gaseous TaF5⁻, doublet, anion of: tantalum pentafluoride | ωB97X-D3(BJ) | central atom–ligand distance d(Ta–F): 1.944 Å | smallest F–Ta–F valence angle: 83 ° | max. bond angle F-Ta-F: 157 °
gas-phase reaction Hf(MeCp)(NH2)3 → Hf(MeCp)(NH2)2 + NH2 | a collision-limit estimate on r2SCAN-D4//PBE0-D3(BJ) (remark: not checked against measurements) | log10 of an upper bound on the high-pressure rate constant in s⁻¹ at 200 °C: -25.8 | log10 of an upper bound on the high-pressure rate constant in s⁻¹ at 300 °C: -18.1 | log10 of an upper bound on the high-pressure rate constant in s⁻¹ at 400 °C: -12.7
lanthanum interstitial in amorphous SiOCN with 11% hydrogen, ensemble mean over amorphous models, lowest-energy site in each | r2SCAN+rVV10 on r2SCAN geometries (remark: not checked against measurements; the glass is a bond-switching model; charge or spin leaves the guest in some cells) | transition level ε(+1/0) measured from the VBM: 3.17 eV
gas-phase reaction SiCl(CH<sub>3</sub>)<sub>3</sub> + N<sub>2</sub>H<sub>4</sub> → SiCl(CH<sub>3</sub>)<sub>2</sub>(NHNH<sub>2</sub>) + CH<sub>4</sub> | ωB97X-D3(BJ) | d(Si–N) of the new bond in the first product: 1.71 Å | first-product Mayer bond order for the newly created Si–N bond: 1.27 | q<sub>Hirshfeld</sub>(Si) in product 1: 0.41 e | H–C internuclear separation for the new bond in the second-listed product: 1.10 Å | H–C Mayer bond order in the second product (new bond): 1.00